Calculated properties

HSE06-D3(BJ)//r²SCAN+rVV10 run on amorphous Si₃N₄ with NH₂ and NH surface densities of 4.3 and 4.3 nm⁻², etch step (*N)3Si(NH2) + HF(g) + H2O(g) → (*N)2SiF(NH2) + *NH + H2O(g) (HF breaking the Si-N back bond, with H2O as the proton's relay), at the Si that starts bonded to N at 1.73, N at 1.73, N at 1.79 and N at 1.79 Å, whose 1.79 Å bond breaks, 1.16 nm² cell (remark: not checked against measurements; its edge-sharing tetrahedra may be unusually reactive; one patch of a glass that a learned potential made; one site of one small amorphous model; the surface is metastable, as it has a lower form) finished: reaction energy (from the separated reactants to the separated products) = -0.48 eV, reaction energy (from the separated reactants to the adsorbed products, before desorption) = -1.01 eV
r²SCAN on r²SCAN+rVV10 geometries run on porous low-k organosilicate glass (SiCOH) with two methyl groups per three Si atoms (simulated as Si₂₇C₁₈O₄₅H₅₄), reaction Si-O + HBr → Si-Br + H-O of one molecule with one Si-O bond, at one 1.64 Å bond picked for a low transition state, with the attacked Si bonded to 3 O and 1 C, and the leaving O to 2 Si at an angle of 128° to the bond (remark: the same calculation in r2SCAN+rVV10 missed its lab check on reaction energies; the glass is a bond-switching model) finished: reaction energy (from the free gas and the empty glass, negative if favourable) = -0.02 eV